Simulation summary

formula	system	method	remark	Ga 2p3/2 binding energy (referenced to the vacuum level of the adsorbate-free surface, calibrated to one measured line) [eV]
clean In₀.₅Ga₀.₅As(110) surface	surface Ga atom (bonded to 3 As, and to O of the adsorbate; 0.6 Å below the adsorbate-free surface's top heavy atom) beside intact adsorbed MoO2Cl2, at a coverage of 0.69/nm²	HSE06 ΔSCF on r2SCAN+rVV10 geometries	its lab check passed, but had no case like this; the alloy is an ordered stand-in; its calibration, in a metal, may not carry over	1121.80
adsorbate-free β-Ga₂O₃(010)	surface Ga atom (bonded to 3 O, and to N of the adsorbate; level with the adsorbate-free surface's top heavy atom) beside the adsorbed product of the step NH3 → NH2* + H* (NH3 dissociates at a bond to H), at a coverage of 0.73/nm²	HSE06 ΔSCF on r2SCAN+rVV10 geometries	its lab check passed, but had no case like this; the surface is metastable, as it has a lower form; its calibration, in a metal, may not carry over; the product may have lower forms	1123.11